| Compound | Space group | Case | Functional | Remark | Result | experimental value |
|---|---|---|---|---|---|---|
| K3Cu3P2 | R-3m, No. 166 | neutral potassium vacancy (14-fold site), 32-atom supercell, referenced to the pure elements | DFT-r2SCAN | - | formation energy 1.78 eV | - |
| Ag2HgGeSe4 | I-42m, No. 121 | (100) face, 5.9 Å slab | DFT-PBEsol | - | electron affinity 4.52 eV | - |
| La2O3 | R-3c, No. 167 | (0001) face, 10.3 Å slab | DFT-HSE06 | - | theoretical band gap 2.88 eV | bulk La2O3 (hexagonal, P-3m1): band gap = 5.8 eV |
| La3Ir8In | Cm, No. 8 | - | DFT-PBEsol | - | density of states within about 0.4 eV of the Fermi level 0.925 states/eV per atom | - |
| AuIn3SnSb | Pmm2, No. 25 | substitutional bismuth on the tin site, 1 out of 4 | PET-MAD-S 1.6 (machine-learned potential) | - | substitution energy -0.07 eV | - |
| D022 NbPd3 | - | substitutional tantalum on the niobium site, 1 out of 9 | DFT-PBEsol | - | density of states within about 0.4 eV of the Fermi level 0.489 states/eV per atom | - |
| Ti12ZnGa3 | P4/mmm, No. 123 | substitutional germanium on the gallium site (site 2 of 2), 1 out of 6 | DFT-PBEsol | - | substitution energy -0.44 eV | - |
| Ba2SrRuO6 | R-3 | N substituting for O, 1 in 24 | DFT-PBEsol | not the ground state; doubtful | density of states within about 0.4 eV of the Fermi level 0.362 states/eV per atom; spin polarisation near the Fermi level 23.90 %; net spin moment of the cell 2.522 μB; largest spin moment on one atom 1.006 μB | - |
| YNiGe3 | Cmmm | (100) surface, 4.0 Å film | DFT-r2SCAN | doubtful | density of states within about 0.2 eV of the Fermi level 0.560 states/eV per atom | - |
| AsS2 | C2 | sheet, 2 layers | r²SCAN+D3(BJ)-ATM | - | cleavage energy 0.26 J/m2 | - |
| TiNiCuAl | - | (110) thin film, thickness ≈ 8 Å, Ir substituted for the outermost Al | DFT-HSE06 | - | density of states within about 0.2 eV of the Fermi level 0.528 states/eV per atom | - |
| Ba4AgIn | P4/mmm | (101) surface, 7.9 Å film | rev-vdW-DF2 | - | work function 2.39 eV | - |
| Hf2MnRh | P4/mmm, No. 123 | (110) face, 4.5 Å slab | DFT-PBEsol | - | surface energy 2.16 J/m2 | - |
| MgHgZnTe3 | Cm, No. 8 | - | DFT-PBEsol | - | formation energy -0.44 eV/atom | - |
| PuRh2 | Fd-3m | neutral Pu vacancy, 24-atom cell, Pu-rich | AM05 | doubtful: it includes the strain energy of another functional's geometry | formation energy 3.35 eV | - |
| SrAgIn | P31m, No. 157 | substitutional gold on the silver site (next to 3 In and 6 Sr), 1 out of 9 | r²SCAN+SOC | - | density of states within about 0.4 eV of the Fermi level 0.550 states/eV per atom | - |
| TiRhAs | F-43m | (110) surface, 8.2 Å film | DFT (LDA) | doubtful: it includes the strain energy of another functional's geometry | surface energy 2.05 J/m2 | - |
| PdNi3GeSi3 | R3, No. 146 | neutral nickel vacancy, 32-atom supercell, referenced to the pure elements | DFT-HSE06 | doubtful: it includes the strain energy of another functional's geometry | formation energy 0.83 eV | - |
| Cs2KMoF6 | Fm-3m, No. 225 | neutral cesium vacancy, 30-site supercell | DFT-r2SCAN | - | theoretical widest gap near the Fermi level 4.131 eV; theoretical gap between filled and empty levels 0.000 eV | - |
| BeCdSe2 | Pmn21, No. 31 | - | DFT-r2SCAN | - | theoretical band gap 1.93 eV | - |
| In10Sn4Bi | I4/m, No. 87 | substitutional silver on the indium site (8-fold site), 1 out of 20 | PET-MAD-S 1.6 (machine-learned potential) | - | substitution energy 0.27 eV | - |
| Li2H6S3O | Cm, No. 8 | - | PBEsol+D3 | doubtful | hole mass (harmonic mean over directions) 1.899 m_e | - |
| NbO | Pm-3m, No. 221 | substitutional rhodium on the niobium site, Rh doping level: 16.7% | DFT-r2SCAN | - | mean distance from the doped site to its 4 nearest neighbours 2.349 Å; change in volume per atom 1.562 % | - |
| MnPd2Pt2Zn3 | Pmmm, No. 47 | - | HISS | - | magnetic moment 0.61 μB/atom | - |
| LaYO2Te | I4mm | As substituting for Te, 1 in 5 | DFT (LDA) | - | theoretical widest gap near the Fermi level 1.286 eV; theoretical gap between filled and empty levels 0.000 eV | - |
| La3AgO6 | P2/m, No. 10 | (110) face, 6.4 Å slab | DFT-r2SCAN | - | surface energy 0.75 J/m2 | - |
| PuCl3 | P63/m | Ca substituting for Pu, 1 in 6 | DFT-r2SCAN | - | net spin moment of the cell 24 μB; largest spin moment on one atom 4.843 μB | - |
| CuC4N2H4Cl2 | C2/m, No. 12 | free-standing 2D crystal, 2 monolayers | rVV10 | - | electron affinity 5.18 eV | - |
| Nb4WCr3N4 | P4mm, No. 99 | - | r²SCAN-L | - | density of states within about 0.4 eV of the Fermi level 0.366 states/eV per atom | - |
| Cu2AsSe2S | Cmc21 | - | DFT-PBEsol | - | elastic Debye temperature 190.8 K | - |
| AgCdAlTe3 | Cm, No. 8 | (010) face, 4.4 Å slab | HISS+SOC | - | theoretical smallest direct gap 2.998 eV | - |
| fcc Ir | Fm-3m, No. 225 | substitutional silver atom, 1 out of 27 | DFT-PBEsol | - | substitution energy 1.71 eV | - |